DFT results

[HSE06] Y5Si2O12 (C2/m): computed E_gap = 0.00 eV
[LDA] intermetallic Ca2ReNi2 (C2/m), lattice parameters set to Ca2MnNi2 values: computed E_gap = 0.00 eV
[r2SCANh] potassium calcium zinc telluride K2CaZn2Te4 (C2/m), lattice parameters set to K2CaCd2Te4 values: computed E_gap = 2.16 eV
[r2SCAN] Au2InO4 (I41/a): computed E_gap = 0.00 eV
[HSE06] intermetallic Pt5In (P2/m): computed E_gap = 0.00 eV
[LDA] In2PBi (P3m1): computed E_gap = 0.00 eV
[DSH] potassium calcium iodide KCaI3 (Cmcm): computed E_gap = 6.10 eV
[HSE12s] WSi3C4 (Amm2), ε_biax = -4.5% in the (001) plane: computed E_gap = 0.00 eV